non-crystalline In-Ga oxide of metal composition In:Ga = 1:2, In atom (with a share of the trapped electrons; neighbours O at 2.12, 2.14, 2.14, 2.15 and 2.40 Å; nearest metal Ga at 2.68 Å; 2.22 Å from the defect) at an O vacancy (charge 0; the missing O was bonded to 1 In and 2 Ga; nearest metals Ga at 1.2 Å, In at 2.2 Å, Ga at 2.6 Å, Ga at 2.8 Å and Ga at 3.5 Å) | r2SCAN (remark: such values missed their lab check, which had only other elements; a learned potential made the glass) | C_Q (e²qQ/h) of ¹¹⁵In 190 MHz | quadrupolar asymmetry parameter ηQ 0.49
B diffusion along the coincidence interface of Rh(111) with two sheets of graphene, graphene strained by -1.6% and -1.6% to fit a 13:16 surface-cell match at 13.9° rotation | RPBE+D4 (remark: the same calculation in r2SCAN missed its lab check; an idealized interface; its electronic state is unsure; its dispersion energy is unsure) | activation energy Q for diffusion parallel to [-101], incl. any defect formation 0.97 eV | activation energy Q for diffusion parallel to [1-21], incl. any defect formation 0.97 eV | activation energy difference relative to bulk diffusion, along the easiest direction -1.42 eV | ΔQ + E_seg for the direction of lowest activation energy, with ΔQ = Qgb − Q_bulk -2.12 eV
free-standing (10-11) film of 6 cation layers cut from hexagonal (P-3m1) La2O3, indexed using lattice parameters 3.9, 3.9 and 6.1 Å, 2×1 simulation cell, 3 H2O per 55 Å² added to each of the two surfaces | r2SCAN+rVV10 (remark: not checked against measurements) | eff. coordination no., cation layer 1 from the surface, avg. of both faces 5.9 | eff. coordination no., cation layer 2 from the surface, avg. of both faces 6.2 | eff. coordination no., cation layer 3 from the surface, avg. of both faces 5.9
CH3OH* → CH2OH* + H* on Ru(0001) with 3.1 Me-amd per nm², 1.59 nm² cell, Me-amd: N,N'-dimethylacetamidinate | RPBE//rev-vdW-DF2 (remark: the reactant is unbound in this method, so this means little) | activation energy from the adsorbed reactant 1.83 eV
borophosphosilicate glass with three B and two P to 14 Si (modelled as Si28B6P4O75), reaction B-O + CH3OH → B-OCH3 + H-O of one molecule with one B-O bond, at one 1.36 Å bond picked as typical, with the attacked B bonded to 3 O, and the leaving O to 1 B and 1 Si at an angle of 139° to the bond | r2SCAN on r2SCAN+rVV10 geometries (remark: the same calculation in r2SCAN+rVV10 missed its lab check on reaction energies; the glass is a bond-switching model) | reaction energy relative to the gas-phase molecule and the pristine glass (negative = exothermic) 0.27 eV
4H-SiC (P63mc), interstitial Ir, 4H polytype, charge 0, spin 1/2, about C1 symmetry, nucleus: Ir with 3 C at 1.93 to 2.15 Å and 5 Si at 2.14 to 2.60 Å, part of the defect, 1.93 Å from the atom with the most spin | HSE06 | local spin population from Voronoi analysis 0.257 electrons | integrated s spin density inside the atomic PAW sphere 0.011 electrons | p-orbital spin population in the atom's PAW sphere 0.005 electrons | atomic d spin population ρd (PAW sphere) 0.247 electrons | f-projected spin magnetization within the atom's PAW sphere 0.001 electrons
aqueous cleavage of the Si-O bond of Si-OH at a corner of the cage Si4O6, whose other corners bear H (a cluster model of SiO2) by OH⁻, 3 additional explicit water molecules, 1 M etchant, associative mechanism | LC-ωPBE-D3(BJ)/SMD//B3LYP-D4 (remark: this method missed its lab check) | product-complex free energy at 25 °C, referenced to the free reactants -29.9 kJ mol⁻¹
gaseous Co(vtms)(CO)2(NO), name: dicarbonyl(nitrosyl)(vinyltrimethylsilane)cobalt | ωB97X-D3(BJ) | largest C-Co-vtms angle 105 degrees | N-Co-vtms angle 116 degrees
wurtzite gallium nitride (No. 186), aluminum substituting for gallium adjacent to silicon substituting for gallium (Al_Ga–Si_Ga), charge +1, Cs symmetry, local vibrational mode: the 3rd highest of 9 found about its light atoms, mainly a stretch of N-Si | r2SCAN (remark: further local modes may be missing; may lie within the host's longitudinal optical band) | ν_harm 774 1/cm | harmonic wavenumber for ²⁸Si → ³⁰Si isotopic substitution at the Si atom of the defect 768 1/cm | harmonic vibrational frequency with one ¹⁴N atom 1.78 Å from the defect's Si replaced by ¹⁵N 764 1/cm
homogeneous gas-phase protolytic reaction between InF3 and H2O2 producing In(OOH)F2 and HF | CCSD(T)//ωB97X-D3(BJ) | enthalpy change from reactants to products at 298 K 12.0 kJ mol⁻¹
clean (100) surface of MgO, ligand transfer O* + SiF4 → O-SiF3* + F*, which hands F to a top Mg atom (originally bonded to 5 O), in-plane supercell area: 1.41 nm2 | ωB97M-V//r2SCAN+rVV10 (remark: not checked against measurements; a higher saddle may lie on the way; a lower path may exist; includes a rearrangement of the surface; the saddle covers only a later part of the step; the saddle covers only part of the step; the saddle may be that of another motion) | reverse barrier 0.03 eV
outward diffusion of F at the Mo(111) surface, the most weakly bound atom of an adsorbed layer of 9.7 F atoms/nm² (5 per cell), with the others left on the surface, from its most stable site 2.15 to 4.3 Å deep to that up to 2.15 Å deep | rev-vdW-DF2 + harmonic transition-state theory (remark: not checked against measurements; metastable, as a structure with another adatom moved lies lower) | base-10 logarithm of the rate constant in s⁻¹ at 200 °C 10.5 | base-10 logarithm of the rate constant in s⁻¹ at 300 °C 10.9 | base-10 logarithm of the rate constant in s⁻¹ at 400 °C 11.3